Compound	System	Method	Remark	ΔBE(Si 2p3/2) vs. Si bonded to 2 H and 2 I in SiH2I2(g) [eV]
Si0.5Ge0.5(100)-(2×1), with one Cl on each dimer atom	Si atom (in H2ISi; bonded to 2 H and I, and to Cl of the surface) of reacted SiH2I2 (split into ClH2ISi (with Cl from the slab, with no bond to the surface) and I (on Ge)), coverage 0.82 per nm²	HSE06 ΔSCF on r2SCAN+rVV10 geometries	not checked against measurements; one random arrangement of the alloy; other products may be lower	-0.73